Computed values

Task: estimate the r2SCAN result for substitutional As on Ge or Si sites at the Si<sub>0.5</sub>Ge<sub>0.5</sub>/Ge(001) interface (1.55×10¹⁴ per cm²) (remark: the alloy is an ordered stand-in).
Answer: energy difference ΔE for Ge-site substitution in bulk-like Ge, measured from the main interface site 0.15 eV, substitutional dopant energy in the sixth germanium atomic layer from the interface, referenced to the primary interface site 0.15 eV, energy at the substitutional site in the third Ge atomic layer relative to the main interface site 0.13 eV, energy of the substitutional solute in the first atomic layer on the Ge side, relative to the primary interface site 0.09 eV, impurity energy on the Ge sublattice in the first atomic plane of Si<sub>0.5</sub>Ge<sub>0.5</sub>, referenced to the principal interfacial site 0.04 eV and energy at the Ge site in the second atomic layer of Si<sub>0.5</sub>Ge<sub>0.5</sub> relative to the main interface site 0.00 eV

Q: What does HSE06 give for Hf in place of Ge or Si at the interface of SiO2 on Si0.75Ge0.25(001) (1.66×10¹⁴ per cm²) (remark: energies inside the oxide are probably several eV too high; a lone dopant may differ; an idealized interface; this method failed its lab check)?
A: The energy at the Si site in bulk Si<sub>0.75</sub>Ge<sub>0.25</sub> relative to the main interface site is 3.61 eV, the interfacial substitutional (Si site) energy offset from the main interface site is 0.00 eV and the energy at the Si site in bulk SiO<sub>2</sub> relative to the main interface site is -0.03 eV.

Q: What does HSE06 give for Mo in place of Ni at the interface of NiSi0.5Ge0.5(10-1) on Si0.5Ge0.5(111) (1.88×10¹⁴ per cm²) (remark: an idealized interface; the same calculation in r2SCAN failed its lab check)?
A: The energy at the Ni site in the second atomic layer of NiSi<sub>0.5</sub>Ge<sub>0.5</sub> relative to the main interface site is -0.01 eV and the energy at the Ni site in bulk NiSi<sub>0.5</sub>Ge<sub>0.5</sub> relative to the main interface site is 0.93 eV.

Q: What does r2SCAN give for Al in place of Ga at the interface of InAs on GaSb(001) (1.33×10¹⁴ per cm²)?
A: The energy at the Ga site in bulk GaSb relative to the main interface site is 0.02 eV, the ΔE vs. main interface site (Ga site, GaSb atomic layer 8) is 0.02 eV, the E(Ga site, 4th atomic layer of GaSb) − E(main interface site) is 0.02 eV and the energy at the Ga site in the second atomic layer of GaSb relative to the main interface site is 0.00 eV.

Task: estimate the r2SCAN result for substitutional Fe on the Al, Ga or In site at the In<sub>0.5</sub>Al<sub>0.5</sub>As/In<sub>0.5</sub>Ga<sub>0.5</sub>As(001) heterointerface (1.44×10¹⁴ per cm²).
Answer: energy at the In site in bulk In<sub>0.5</sub>Ga<sub>0.5</sub>As relative to the main interface site 0.05 eV, energy at the Ga site in bulk In<sub>0.5</sub>Ga<sub>0.5</sub>As relative to the main interface site -0.01 eV, ΔE vs. main interface site (Ga site, In<sub>0.5</sub>Ga<sub>0.5</sub>As atomic layer 8) -0.01 eV, E(In site, 4th atomic layer of In<sub>0.5</sub>Ga<sub>0.5</sub>As) − E(main interface site) 0.05 eV, E(Ga site, 4th atomic layer of In<sub>0.5</sub>Ga<sub>0.5</sub>As) − E(main interface site) 0.00 eV and energy at the Ga site in the second atomic layer of In<sub>0.5</sub>Ga<sub>0.5</sub>As relative to the main interface site 0.01 eV

Q: What does HSE06 give for C substituting for Si at the type-B CoSi<sub>2</sub>(111)/Si(111) interface (1.95×10¹⁴ per cm²) (remark: another sort of site lies lower; a nearly equal site gives another shift; the contact is strongly strained; a lone dopant may differ; an idealized interface; the same calculation in r2SCAN failed its lab check)?
A: The energy difference ΔE for Si-site substitution in bulk-like Si, measured from the main interface site is -0.03 eV, the energy at the substitutional site in the third Si atomic layer relative to the main interface site is 0.00 eV, the energy difference ΔE (substitutional site in the 2nd Si atomic plane minus main interfacial site) is 0.08 eV and the energy at the Si site in bulk CoSi<sub>2</sub> relative to the main interface site is 1.61 eV.

Q: What does HSE06 give for Ga_Ge or Ga_Si at the Si<sub>0.75</sub>Ge<sub>0.25</sub>/Si(110) interface (1.19×10¹⁴ per cm²) (remark: the alloy is an ordered stand-in)?
A: The energy difference ΔE for Si-site substitution in bulk-like Si, measured from the main interface site is 0.15 eV, the impurity energy on the Si sublattice in the first atomic plane of Si<sub>0.75</sub>Ge<sub>0.25</sub>, referenced to the principal interfacial site is 0.02 eV, the energy at the Si site in the second atomic layer of Si<sub>0.75</sub>Ge<sub>0.25</sub> relative to the main interface site is 0.00 eV and the energy at the Si site in bulk Si<sub>0.75</sub>Ge<sub>0.25</sub> relative to the main interface site is -0.01 eV.

Q: What does r2SCAN give for germanium sitting on aluminum or gallium sites where the Al<sub>0.5</sub>Ga<sub>0.5</sub>As layer meets the underlying GaAs(001) (1.56×10¹⁴ per cm²)?
A: The energy at the Ga site in bulk GaAs relative to the main interface site is 0.04 eV, the ΔE vs. main interface site (Ga site, GaAs atomic layer 8) is 0.04 eV, the E(Ga site, 4th atomic layer of GaAs) − E(main interface site) is 0.07 eV, the energy at the Ga site in the second atomic layer of GaAs relative to the main interface site is 0.06 eV, the impurity energy on the Al sublattice in the first atomic plane of Al<sub>0.5</sub>Ga<sub>0.5</sub>As, referenced to the principal interfacial site is 0.06 eV and the impurity energy on the Ga sublattice in the first atomic plane of Al<sub>0.5</sub>Ga<sub>0.5</sub>As, referenced to the principal interfacial site is 0.00 eV.